DFT results

vdW-DF3-opt1 predicts that Sr3CaSn2O8 [Pm] has a mixing enthalpy with respect to Pbam Ca₂SnO₄ and Pbam Sr₂SnO₄ of 6.543 meV/atom.
vdW-DF3-opt1 predicts that SrCaSnO4 [Pmc21] has a mixing enthalpy with respect to Pbam Ca₂SnO₄ and Pbam Sr₂SnO₄ of 8.770 meV/atom.